{"compound": "manganese zinc tin nitride Mn₆ZnSnN₂", "space_group": "P4/mmm", "system": "+1% uniaxial deformation along [100]", "method": "PET-OMat-S (machine-learned potential)", "mean atomic volume [Å³ per atom]": 11.7}
{"compound": "beryllium lead nitride BePbN₂", "space_group": "I4̄2d", "method": "r2SCAN meta-GGA", "hole effective mass (harmonic mean over directions) [mₑ]": 0.226, "Voigt–Reuss–Hill shear modulus [GPa]": 84.10, "Young's modulus E in the Hill approximation [GPa]": 211.5, "elastic stiffness coefficient c11 [GPa]": 222.7, "elastic stiffness coefficient c12 [GPa]": 115.0}
{"compound": "chromium zinc selenide CrZn₃Se₄", "space_group": "P4̄3m", "system": "ferromagnetic", "method": "DFT (PBEsol)", "total magnetic moment per atom [μB per atom]": 0.50}
{"compound": "Pb₂HgS₂Cl₂", "space_group": "C2/m", "system": "(001) in-plane biaxial strain of +2%", "method": "optB88-vdW", "computed band gap [eV]": 2.19}
{"compound": "HfZr2Ni4As4", "space_group": "Pm", "system": "on the lattice of HfZr2Pd4As4", "method": "r2SCAN meta-GGA", "reflectivity at 589 nm [%]": 48.50, "refractive index at a wavelength of 589 nm": 3.208, "Im(ñ) at 589 nm": 2.685, "refractive index at a wavelength of 193 nm": 1.880, "Im(ñ) at 193 nm": 2.129}
{"compound": "Zr₂Al₃Ni intermetallic", "space_group": "R3̄m", "method": "PBEsol+DMFT", "largest paramagnetic-state d-shell local moment at long times [μ_B]": 0.087, "max. instantaneous d moment [μ_B]": 1.023, "mass enhancement m*/m": 1.063}
{"compound": "CaLa3Ni2Si2", "space_group": "P1", "system": "on the lattice of CaLa3Pt2Si2", "method": "DFT (PBEsol)", "computed band gap [eV]": 0.00}
{"compound": "Sc₅SeS₄", "space_group": "Immm", "system": "-0.5% uniaxial deformation along [100]", "method": "r2SCAN meta-GGA", "cell parameter a [Å]": 3.700, "cell length b [Å]": 5.268, "cell length c [Å]": 18.64, "volumetric mass density [g/cm^3]": 3.947, "average nearest-neighbor distance ⟨d_NN⟩ [Å]": 2.596, "shortest center-to-vertex distance in the S coordination polyhedron [Å]": 2.566}
{"compound": "Mg₂NiAl intermetallic", "space_group": "P6₃/mmc", "system": "+0.75% uniaxial deformation along [11̄00]", "method": "DFT-LDA", "DOS near E_F (about ±0.2 eV) [states/eV per atom]": 0.349}
{"compound": "barium scandium tantalum oxide Ba₂ScTaO₆", "space_group": "P4/mmm", "system": "-1% uniaxial deformation along [001]", "method": "DFT (PBEsol)", "strain-induced change in total energy [meV atom⁻¹]": 1.187, "uniaxial stress (tension positive) [GPa]": -2.547}
{"compound": "Ca2Pt2In", "space_group": "C2/c", "method": "SevenNet-0 (machine-learned potential)", "mean atomic volume [Å³ per atom]": 23.4}
{"compound": "strontium iridium oxide SrIr₂O₆", "space_group": "P3̄1m", "method": "r2SCAN meta-GGA", "formation energy from the elements [eV/atom]": -1.39}